Computed values

Formula	Space group	System	Theory	Remark	Result
cleavage of the Si–N bond of the silicon nitride cluster model SiF3-NHSiH3 by HF in aqueous solution	-	1 further explicit water, etchant at 1 mol/L, associative path	ωB97M-V/SMD//B3LYP-D4	this method missed its lab check	relative Gibbs energy of intermediate 3 (adduct, 25 °C, separated reactants = 0) -44.6 kJ mol⁻¹; ΔGPC relative to isolated reactants (T = 25 °C) -63.0 kJ mol⁻¹
free-standing (111) slab of monoclinic (P21/c) HfO2 with 6 cation layers	-	bare, doped with 1 La for Hf and 1 interstitial H per 49 Å² cell, dopants in the second cation layer	LDA on r²SCAN+rVV10 geometries	not checked against measurements	energy to dissolve hexagonal La2O3 along with H2O in the host and precipitate monoclinic HfO2 -0.286 eV per La; doping-induced change in the vacuum level difference (dopant-side surface minus opposite surface) -0.26 eV
a-In-Ga-O (cation ratio In:Ga = 1:2)	-	O atom (bonded to 1 In and 2 Ga at 1.85 to 2.27 Å), defect-free, quenched sample 6	HSE06 on r²SCAN geometries	such values missed their lab check; a learned potential made the glass	C_Q(¹⁷O) 5.34 MHz
supported Zn_2 cluster on bare MgO(100)	-	lowest form found, unreacted with the surface	PBEsol	the same calculation in r2SCAN+rVV10 missed its lab check	binding energy per atom relative to isolated adatoms (positive = bound) 0.07 eV; detachment energy of one atom to an isolated adatom 0.15 eV; energy per atom relative to the bulk metal 1.32 eV; binding energy per atom relative to free atoms (positive = bound) 0.27 eV
amorphous TiSi2O6	-	one Cl2 molecule, at one cell's bottleneck, in a ring of 4 Ti, 5 Si and 9 O atoms, centred 2.2 Å from the nearest atom of the undisturbed glass, closest contact Cl to O 2.61 Å	r²SCAN+rVV10	not checked against measurements; a learned potential made the glass; bonds of the glass change; for the intact gas, which may also react with the glass; counted from a lower form of the glass; a lower path may be missing	activation energy for permeation, from the gas phase to the top of the easiest path through the glass 2.12 eV; Ea for diffusion (highest transition state on the easiest route through the glass vs. the most stable site) 2.15 eV; zero-point energy correction to the permeation barrier 0.05 eV
monoclinic HfO2	-	Si–S defect pair (Si_Hf–S_O), charge +1, spin 1/2, on the O site with 4 Hf at a mean 2.20 Å, about C1 symmetry, nucleus: O with 3 Hf at 2.04 to 2.18 Å, 2.74 Å from the atom with the most spin	HSE06	this charge is never the stable one	isotropic ¹⁷O hyperfine constant A_iso -5.03 MHz; axial component of the ¹⁷O hyperfine tensor, (A∥ − A_iso)/2 -1.83 MHz; ¹⁷O quadrupole coupling constant 1.03 MHz; EFG asymmetry parameter η 0.84; integrated spin magnetization in the atom's Voronoi volume 0.011 electrons; l = 0 projected spin population in the atom's PAW sphere 0.001 electrons
O vacancy decorated with 2 H atoms near the amorphous SiO2/amorphous InGaZnO4 interface	-	2.2 Å into the amorphous InGaZnO4 from interface 2	r2SCAN	one site in one model; one charge is only metastable; the glass itself may hold the carrier; the passivant doesn't stay bonded at the defect; a nearby site is lower; a lower state of another sort isn't counted; includes a wider rearrangement of the stack; an unsure charge correction; the same calculation in HSE06 missed its lab check	(+4/+2) charge transition level above the a-InGaZnO4 VBM 1.91 eV
m-O2Zr	-	Ga–C defect pair (Ga_Zr–C_O), charge 0, spin 1/2, on the O site with 3 Zr at a mean 2.09 Å, about C1 symmetry, nucleus: C with 1 O at 1.43 Å, 1 Ga at 1.92 Å and 2 Zr at 2.21 to 2.76 Å, part of the defect and with the most spin	r²SCAN on HSE06 geometries	this charge is never the stable one; in a test radical the isotropic part was over 25% off the all-electron value	isotropic ¹³C hyperfine coupling constant 170 MHz; ¹³C anisotropic hyperfine parameter b (A∥ = a + 2b) 68.9 MHz
4H-CSi	-	vanadium atom occupying a Si lattice site neighboring a B atom occupying a C lattice site, in its lowest form at each charge	DD-r²SCAN	the pair may not be bound; not checked against measurements	lowest diagonal component of the elastic dipole tensor in its principal axes, for charge state -2 and a Fermi level at the valence band edge (positive if it swells the crystal) 14.2 eV; middle eigenvalue of the elastic dipole tensor, charge state -2, EF at the valence band maximum (positive for lattice expansion) 17.3 eV; elastic dipole tensor, max. principal value (q = -2, EF at VBM, > 0 for expansion) 17.3 eV
amorphous In-Ga-Zn oxide (In:Ga:Zn = 1:3:2)	-	O atom (of a hydroxyl; neighbours Zn at 2.04 Å (which has 4 O), Ga at 2.13 Å (6 O), In at 2.47 Å (5 O); H at 0.971 Å; 0.97 Å from the defect) at interstitial H (charge -1; as a hydroxyl; nearest metals Zn at 2.4 Å, Ga at 2.4 Å, In at 2.7 Å, Zn at 2.8 Å and Zn at 2.8 Å)	r²SCAN ΔSCF	a learned potential made the glass; metals trap two of the electrons, and in HSE06 such forms are almost never as stable as charge +1; without the cell's charged background, about 0.2 eV higher per unit of positive charge	O 1s core-level shift (CLS) from the mean O binding energy in the pristine film 1.12 eV
zinc blende InP	F-43m, No. 216	Au atom occupying an In lattice site, neutral, 2 unpaired electrons	HSE06 (partly with r²SCAN force constants) + T-matrix	not checked against measurements; leaves out scattering by the defect's spin or reorientation; from a small supercell, whose images affect the defect strongly	lowest phonon scattering resonance frequency (sharp or broad) from phase-shift analysis 0.76 THz
otherwise H-terminated Si0.75Ge0.25(001)-(2×1)	-	reaction Ge2H6(g) → GeH3* + GeH3* (dissociative adsorption) at the two atoms of one dimer (bare Si and bare Si), 2.41 nm² cell	rev-vdW-DF2//r²SCAN+rVV10	not checked against measurements; one random arrangement of the alloy; other bonds change too; the product isn't quite the equation's	energy of the product relative to the separated reactants -1.28 eV
cubic HfN	Fm-3m, No. 225	freestanding 1.12-nm-thick (110)-oriented thin film, 7 atomic layers	PBEsol on rescaled r²SCAN geometries	not checked against measurements	per-atom excess energy E_exc vs. bulk (0 K) 0.386 eV atom⁻¹; (E − E_bulk)/A at 0 K (A the nominal surface area) 3.04 J/m2
rutile TiO2, clean (110) surface	-	ordered monolayer of the phosphonic acid C18H39O3P (R-PO(OH)2 → RPO3H* + H*, R = octadecyl, H* on a surface anion), 5.23 molecules per nm², 2 per cell	r²SCAN+rVV10 on rev-vdW-DF2 geometries	not checked against measurements; sensitive to the slab's thickness; not every molecule is bonded to the surface; protons moved, so the layer isn't quite the equation's product	average reaction energy per adsorbate (uncoated surface and gas as reference, negative = favourable) -3.50 eV
wurtzite GaN	P63mc, No. 186	F–vacancy defect pair (F_i–V_Ga), net spin 1 μB at charge +1 and 2 μB at charge 0	DD-r²SCAN	the spin is unsure; may be a broken-symmetry spin state; the same atoms are lower as another defect	trap level Et − Ev (1+/0) 1.40 eV; donor ionization energy (1+/0) 2.29 eV
HF2⁻-driven scission of the Ge–O bond of Ge(GeH3)3–OGeH3, a cluster model of native germanium oxide, in aqueous solution	-	3 further explicit waters, etchant at 1 mol/L, associative path	ωB97M-V/C-PCM//B3LYP-D4	this method missed its lab check	overall free-energy barrier ΔG‡ (25 °C, largest climb from the reactants or any earlier minimum) 77.6 kJ mol⁻¹; log₁₀(k_TST/s⁻¹) per bond (25 °C, [etchant] = 1 M) -0.8
bare cubic TaN(100), distorted	-	etch step XeF2(g) → 2 F (each on 1 Ta) + Xe (near the surface, with no covalent bond to it) (XeF2 breaking its Xe-F bond), 1.54 nm² cell	r²SCAN+rVV10	not checked against measurements; its electronic state is in doubt; the ideal slab's distortion is peculiar to this cell	E(product) − E(separated reactants) -8.87 eV
InGaZnO4:Sb (R3m, 25% substitution on the Zn site, [Sb] = 3.1×10²¹ cm⁻³)	-	crystal with Ga and Zn in separate layers, periodic array of neutral dopants, at the undoped r2SCAN lattice, site symmetry 1, no spin-orbit coupling	LAK on r²SCAN geometries	the same calculation in HSE06 missed its lab check; the host is distorted throughout the cell; another form is close in energy, and other methods may prefer it	BM shift (undoped host, RBA, same electron density n) 1.960 eV; rigid-band electron optical effective mass of the undoped host at equal carrier density 0.646 m0; unscreened free-carrier plasma energy from rigid filling of the undoped host's conduction bands to the same electron concentration 2.56 eV
h-BN	P63/mmc, No. 194	C–Be defect pair (C_B–Be_B), at the measured lattice, charge 0, Cs symmetry	RPBE	-	d_min(C–N) at the defect 1.329 Å
wurtzite AlN(0001) capacitor with short-circuited Cr(111) electrodes	-	8 cation planes thick, bcc Cr strained to fit the film, abrupt single-domain model	r²SCAN+rVV10	not checked against measurements; an electrode reconstructed	zero-field out-of-plane polarisation of the structure at the film centre, referenced to the layered hexagonal structure 136.3 μC/cm²; dielectric displacement at the film centre 137.3 μC/cm²; out-of-plane strain ε33 at the film's midplane (reference: bulk at the same in-plane lattice) 0.1 %
Nb2N	P-31m	dissolved Ta, rich limits set by the pure elements or spontaneous vacancies, ignoring other compounds	RPBE on r²SCAN geometries	not checked against measurements; a lower, disordered structure isn't counted; this route is in doubt	equilibrium activation energy for diffusion by the interstitial mechanism, relative to its most stable site (Nb-rich limit) 8.33 eV; equilibrium activation energy for diffusion by the interstitial mechanism, relative to its most stable site (N-rich limit) 9.55 eV
clean Ru(0001) surface	-	band of the skeletal bend at W bonded to five F and three Ru (mixed with the Ru-F stretch of F bonded to Ru and W; the lower in wavenumber of 2 such; one mode per cell) at the reacting site after the step WF6 → WF5* + F*, 1.0 nm² cell	PBEsol	such values missed their lab check in r2SCAN+rVV10; the product may have lower forms	wave number (harmonic) 319 cm^-1
orthorhombic CN4Si2	Aea2, No. 41	Cr atom occupying a Si lattice site	r²SCAN with HSE06 band edges	less sure for a partly filled d or f shell; the host's gap may be too narrow; this method missed its lab check	trap level Et − Ev (1+/0) 1.13 eV; donor ionization energy (1+/0) 4.64 eV; acceptor ionization energy (0/1-) 2.97 eV; trap depth Ec − Et (0/1-) 2.80 eV
the gas-phase dissociative ionization e⁻ + YCl3(PMe3) → YCl3⁺ + PMe3 + 2 e⁻	-	-	ωB97M-V//ωB97X-D3(BJ)	not checked against measurements	thermochemical threshold at 0 K 12.04 eV
single Ru adatom on the Cu(111) surface whose outermost layer is one-quarter Ti	-	-	transition-state theory on RPBE with r²SCAN+rVV10's prefactor	not checked against measurements; the added element's arrangement is assumed; the prefactor is assumed, and may be tenfold off	rate per path of the adatom exchange mechanism with a surface-layer atom at 25 °C 11000 s⁻¹; rate per path of the adatom exchange mechanism with a surface-layer atom at 100 °C 600000 s⁻¹; rate per path of the adatom exchange mechanism with a surface-layer atom at 250 °C 5.7e+07 s⁻¹; rate per path of the adatom exchange mechanism with a surface-layer atom at 400 °C 7.2e+08 s⁻¹
hydroxylated alpha-phase Al2O3 (0001) with 15.3 × 10¹⁴ bridging OH groups per cm²	-	C atom (in C4H10AlO2; bonded to 3 H and C; one of 2 alike) of the adsorbed product of the step O-AlMe(OiPr)* + H2O2 → O-Al(OMe)(OiPr)* + H2O (earlier: AlMe2(OiPr) monomer binds at O-H and loses Me as CH4), coverage 0.73 per nm²	PBEsol ΔSCF on r²SCAN+rVV10 geometries	its lab check passed, but had no case like this; the product may have lower forms	C 1s core-level binding energy (CLBE, from the surface's pre-adsorption vacuum level, aligned to one measured peak) 288.91 eV
SiCl4* → SiCl3* + Cl* on Ni/Si-terminated NiSi(111) with 1.9 Me-amd per nm²	-	1.54 nm² cell, Me-amd: N,N'-dimethylacetamidinate	harmonic transition-state theory on RPBE//rev-vdW-DF2	the search may have missed a lower arrangement of the layer; the saddle is mainly another motion than the bond's breaking; may be too fast, as any rise to the separated fragments isn't counted	log10(reaction probability per collision from the gas) at 300 °C, site blocking by the layer ignored -14.1
cubic Mo	Im-3m, No. 229	Al_Mo-B_i pair, 108-site supercell, 1.96 Å apart, sharing 4 host neighbours, B beside 5 Mo	PBEsol on rescaled r²SCAN geometries	not checked against measurements; too high if a lone guest has a lower form; the interaction reaches far, so further shells and periodic images may matter	pair binding energy (positive when binding is favorable) 0.329 eV
reaction 5 MoO2Br2(g) + 18 SiH3N(CH3)2(g) → Mo5Si3(s) + 18 CH3NCH2(g) + 5 SiBr2(g) + 10 SiO(g) + 36 H2(g)	-	-	ωB97M-V with measured sublimation enthalpies and rev-vdW-DF2's formation energy of the solid	this method missed its lab check	ΔH_298K for the reaction 28.80 eV
C2H6 adsorbed on Ge(100)-(2×1), with one OH and one H on each dimer, and every OH on the same side of the row	-	coverage 0.78 per nm², intact	r²SCAN+rVV10	-	shortest nonbonded C···H distance between adsorbate C and surface H 2.37 Å; largest C-H bond length change, adsorbed minus free molecule 0.003 Å; largest-magnitude change in C-C bond length on adsorption (signed) 0.000 Å
amorphous oxide with a metal composition of In:Ga:Zn = 1:3:6	-	O atom (neighbours Zn at 1.92 Å (which has 4 O), Zn at 1.99 Å (4 O), Zn at 2.07 Å (5 O), In at 2.14 Å (5 O)), defect-free, quenched sample 7, 1 eV broadening, energy scale calibrated to ZnO's measured peak	r²SCAN with half a core hole	not checked against measurements; a learned potential made the glass	O K-edge absorption intensity at the top of peak 1 of 3 (as a cross section) 0.87 Mb; O K-edge XAS peak cross-section (peak 2 of 3) 1.04 Mb; O K-edge XANES peak cross-section (peak 3 of 3) 0.73 Mb
interstitial O near the interface of orthorhombic Hf0.5Zr0.5O2(100) on amorphous SiO2	-	1.6 Å into the orthorhombic Hf0.5Zr0.5O2 from interface 2, bonded to 2 Hf + 1 O + 1 Zr at charge +2, bonded to 1 Hf + 2 Zr at charge -2	r2SCAN	one site in one model; the same calculation in HSE06 missed its lab check	CTL (+1/0) relative to the o-Hf0.5Zr0.5O2 VBM 0.36 eV